DFT results

Ga2InScO6 (P-3m1) by DFT-PBE -> lowest optical phonon at the zone centre (negative if imaginary) 92.57 cm⁻¹
tin(IV) sulfide (SnS2), 2D slab, +4.5% biaxial strain in its plane by PET-MAD-S 1.6 (machine-learned potential) -> lowest optical phonon at the zone centre (negative if imaginary) 183.7 cm⁻¹
molybdenum ditelluride (MoTe2), 2D slab, -1.2% biaxial strain in its plane by DFT (LDA) -> lowest optical phonon at the zone centre (negative if imaginary) 119.8 cm⁻¹
ZrSrN2 (R-3m) by DFT-PBE -> lowest optical phonon at the zone centre (negative if imaginary) 62.51 cm⁻¹